DFT results

At the rev-vdW-DF2 level, atomic C coadsorbed with a pre-existing Si adlayer (14.5 atoms nm⁻²) on Si-terminated tetragonal WSi₂(112) (supercell area of 1.24 nm²) (remark: the search may have missed a lower arrangement of the layer) shows a d(C_ads–Si_surf), shortest of 1.80 Å.